rhombohedral PdCo3 [R-3m, no. 166]
functional: EAM (force field)
arithmetic mean of the Voigt and Reuss shear moduli: 59.46 GPa
Young's modulus (Voigt–Reuss–Hill average): 160.4 GPa
stiffness matrix element C11: 275.9 GPa
stiffness matrix element C12: 135.3 GPa
stiffness matrix element C13: 117.8 GPa
stiffness matrix element C33: 297.8 GPa

cubic LiLu4AlSe8 [F-43m, no. 216]
functional: PET-MAD-S 1.6 (machine-learned potential)
arithmetic mean of the Voigt and Reuss shear moduli: 24.92 GPa
Young's modulus (Voigt–Reuss–Hill average): 64.91 GPa
stiffness matrix element C11: 82.45 GPa
stiffness matrix element C12: 40.86 GPa
stiffness matrix element C44: 28.13 GPa

hexagonal Pd2Ga [P-62m, no. 189]
functional: PET-OMat-S (machine-learned potential)
arithmetic mean of the Voigt and Reuss shear moduli: 41.44 GPa
Young's modulus (Voigt–Reuss–Hill average): 113.4 GPa
stiffness matrix element C11: 208.8 GPa
stiffness matrix element C12: 138.2 GPa
stiffness matrix element C13: 119.5 GPa
stiffness matrix element C33: 151.5 GPa

tetragonal ScAlN2 [P4/mmm, no. 123], at 6 GPa
functional: SevenNet-0 (machine-learned potential)
arithmetic mean of the Voigt and Reuss shear moduli: 148.3 GPa
Young's modulus (Voigt–Reuss–Hill average): 376.5 GPa
stiffness matrix element C11: 492.0 GPa
stiffness matrix element C12: 188.1 GPa
stiffness matrix element C13: 157.2 GPa
stiffness matrix element C33: 462.3 GPa

h-ScN [P63/mmc]
functional: GGA-PBE
arithmetic mean of the Voigt and Reuss shear moduli: 70.33 GPa
Young's modulus (Voigt–Reuss–Hill average): 184.2 GPa
ν_VRH: 0.309
longitudinal sound speed in the polycrystalline material: 8.387 km s⁻¹
polycrystalline transverse sound velocity: 4.405 km s⁻¹

cubic WO3 (tungsten trioxide) [Pm-3m, no. 221]
functional: r²SCAN
arithmetic mean of the Voigt and Reuss shear moduli: 137.9 GPa
Young's modulus (Voigt–Reuss–Hill average): 350.9 GPa
stiffness matrix element C11: 668.1 GPa
stiffness matrix element C12: 50.25 GPa
stiffness matrix element C44: 74.85 GPa

monoclinic Pb2Sn4SSe5 [Cm, no. 8]
functional: MACE-MPA-0 (machine-learned potential)
arithmetic mean of the Voigt and Reuss shear moduli: 19.46 GPa
Young's modulus (Voigt–Reuss–Hill average): 50.90 GPa
ν_VRH: 0.308
longitudinal sound speed in the polycrystalline material: 3.288 km s⁻¹
polycrystalline transverse sound velocity: 1.733 km s⁻¹
Debye characteristic temperature from elastic data: 189.7 K

trigonal MgSnN2 (magnesium tin nitride) [P3m1, no. 156], on the lattice of MgGeN2
functional: GGA-PBE
arithmetic mean of the Voigt and Reuss shear moduli: 48.28 GPa
Young's modulus (Voigt–Reuss–Hill average): 135.0 GPa
stiffness matrix element C11: 316.4 GPa
stiffness matrix element C12: 195.9 GPa
stiffness matrix element C13: 161.0 GPa

FeSi-type ruthenium monosilicide [P213, no. 198]
functional: r²SCAN
arithmetic mean of the Voigt and Reuss shear moduli: 112.4 GPa
Young's modulus (Voigt–Reuss–Hill average): 288.5 GPa
stiffness matrix element C11: 321.8 GPa
stiffness matrix element C12: 172.8 GPa
stiffness matrix element C44: 148.0 GPa

hexagonal WMoTe4 [P-6m2, no. 187]
functional: rev-vdW-DF2
arithmetic mean of the Voigt and Reuss shear moduli: 32.11 GPa
Young's modulus (Voigt–Reuss–Hill average): 76.09 GPa
stiffness matrix element C11: 129.8 GPa
stiffness matrix element C12: 28.41 GPa
stiffness matrix element C13: 11.86 GPa

orthorhombic CdZnSSe [Pmm2, no. 25]
functional: PET-MAD-S 1.6 (machine-learned potential)
arithmetic mean of the Voigt and Reuss shear moduli: 22.53 GPa
Young's modulus (Voigt–Reuss–Hill average): 60.09 GPa
ν_VRH: 0.334
longitudinal sound speed in the polycrystalline material: 4.243 km s⁻¹
polycrystalline transverse sound velocity: 2.120 km s⁻¹
Debye characteristic temperature from elastic data: 245.8 K

3C-aluminum nitride
functional: GGA-PBEsol
arithmetic mean of the Voigt and Reuss shear moduli: 120.2 GPa
Young's modulus (Voigt–Reuss–Hill average): 300.5 GPa
stiffness matrix element C11: 287.1 GPa
stiffness matrix element C12: 157.7 GPa
stiffness matrix element C44: 181.7 GPa
experiment: AlN (P63mc): shear modulus = 131 GPa; AlN (phase not stated): Young's modulus = 320 GPa (298 K, sintered engineering ceramic, bending)

orthorhombic Hf3CN2 [Immm, no. 71]
functional: PET-OMat-S (machine-learned potential)
arithmetic mean of the Voigt and Reuss shear moduli: 158.4 GPa
Young's modulus (Voigt–Reuss–Hill average): 391.8 GPa

YSc3AlN5 [Cm]
functional: PET-OMAD-S (machine-learned potential)
arithmetic mean of the Voigt and Reuss shear moduli: 130.7 GPa
Young's modulus (Voigt–Reuss–Hill average): 318.7 GPa

AgCuSnBi [P3m1]
functional: PET-OMat-S (machine-learned potential)
arithmetic mean of the Voigt and Reuss shear moduli: 13.97 GPa
Young's modulus (Voigt–Reuss–Hill average): 38.62 GPa
stiffness matrix element C11: 75.87 GPa
stiffness matrix element C12: 50.28 GPa
stiffness matrix element C13: 42.19 GPa
stiffness matrix element C33: 71.78 GPa

zinc-blende aluminum phosphide [F-43m, no. 216]
functional: MACE-MPA-0 (machine-learned potential)
arithmetic mean of the Voigt and Reuss shear moduli: 44.38 GPa
Young's modulus (Voigt–Reuss–Hill average): 115.3 GPa
stiffness matrix element C11: 131.0 GPa
stiffness matrix element C12: 78.37 GPa
stiffness matrix element C44: 62.96 GPa
ν_VRH: 0.300